First-principles data

We ran rVV10 on a two-dimensional crystal of 2H-tungsten ditelluride (P6_3/mmc) (3-layer) and found that its mean distance to the nearest neighbour is 2.768 Å, its height between the outermost atoms is 17.89 Å and its mean spacing of the layers is 7.117 Å.
We ran DFT (PBEsol) on a film, in (010) orientation, of PdNiSi2 (approximately 12 Å thick, indexed in the ordered unit cell, with Ru on the outermost Pd sites) and found that its mean distance to the nearest neighbour is 2.296 Å, its height between the outermost atoms is 10.59 Å and its distance from a replaced site to the nearest atom of the rest of the film is 2.287 Å.
We ran DFT (PBEsol) on the (100) surface of PtAuSn8 (C222) (6.4 Å film) and found that its mean distance to the nearest neighbour is 2.777 Å, its distance between the film's outermost nuclei is 4.409 Å and its shortest distance between two atoms is 2.709 Å.
When the (11-20) surface of ordered Mg0.4Zn0.6S (R3m) (3.9 Å thin film) is calculated with DFT (PBEsol), the mean distance to the nearest neighbour is 2.278 Å, the distance between the film's outermost nuclei is 2.420 Å and the shortest distance between two atoms is 2.240 Å.
We ran DFT (PBE) on the (110) surface of GeAlAsSe (P4/mmm) (16.4 Å thin film) and found that its mean distance to the nearest neighbour is 2.619 Å, its distance between the film's outermost nuclei is 13.94 Å and its shortest distance between two atoms is 2.526 Å.
When a two-dimensional crystal of ordered Sb2Se1.5S1.5 is calculated with DFT-LDA, the mean distance to the nearest neighbour is 2.595 Å, the height between the outermost atoms is 10.62 Å, the lattice constant a is 3.874 Å, the lattice constant b is 10.90 Å and the mean distance from S to its 2 nearest neighbours is 2.611 Å.
We ran DFT (PBE) on the (110) surface of aluminum nitride (F-43m) (6.2 Å thin film) and found that its mean distance to the nearest neighbour is 1.834 Å, its distance between the film's outermost nuclei is 4.649 Å and its shortest distance between two atoms is 1.796 Å.
We ran rev-vdW-DF2 on a two-dimensional crystal of ordered GeS0.5Se0.5 (Pmc2_1) (2-layer) and found that its mean distance to the nearest neighbour is 2.480 Å, its height between the outermost atoms is 7.998 Å and its mean spacing of the layers is 5.371 Å.
When the (11-20) surface of indium fluoride (R-3c) (13.5 Å thin film) is calculated with DFT (PBEsol), the mean distance to the nearest neighbour is 2.046 Å, the distance between the film's outermost nuclei is 13.67 Å and the shortest distance between two atoms is 1.928 Å.
When a two-dimensional crystal of ordered In0.5Ga0.5Se (C2/m) (1-layer slab) is calculated with PBE+D3(BJ), the mean distance to the nearest neighbour is 2.573 Å, the height between the outermost atoms is 3.489 Å, the lattice constant a is 3.910 Å and the lattice constant b is 10.52 Å.
When the (11-20) surface of CuPt-ordered InGaAs2 (R3m) (6.3 Å film) is calculated with DFT (PBE), the mean distance to the nearest neighbour is 2.528 Å, the distance between the film's outermost nuclei is 4.878 Å and the shortest distance between two atoms is 2.463 Å.
We ran DFT (PBEsol) on the (001) surface of η-AuSn4 (Ccce) (13.0 Å thin film) and found that its mean distance to the nearest neighbour is 2.778 Å, its distance between the film's outermost nuclei is 11.68 Å and its shortest distance between two atoms is 2.697 Å.